DFT results

formula & space group & system & method & remark & result \\
\hline
CdHg$_3$Zn$_2$S$_6$ & P3m1 & - & DFT (r2SCAN) & - & unit cell dimension a 4.037 angstrom; length of lattice vector c 20.10 angstrom \\
Zn$_7$Se$_5$Te$_2$ & R3m & point defect P$_\text{Se}$ (site 2 of 5), on 1 of 15 sublattice sites & DFT-PBEsol & doubtful: it relaxed to a cell whose proportions differ from the given one's by over 8% & substitution energy 1.48 eV \\